First-principles data

Crystal	Functional	Remark	Shortest distance to an H atom at the most stable adsorption site [angstrom]	Δz from the clean surface's topmost atom, at the most stable binding site [angstrom]	net atomic charge from Bader analysis at the most stable site [e]	Magnitude of the adatom's Hirshfeld magnetic moment (spin only) at the lowest-energy site [μ_B]
Na adatom on θ-TaN(0001) with 1 ML NH at the next N sites	rev-vdW-DF2	an idealized termination	2.27	0.56	0.83	0.00
isolated Ag adatom on H-terminated 4H-SiC(0001) (one H per topmost Si)	r2SCAN+rVV10	-	2.26	1.44	0.00	0.75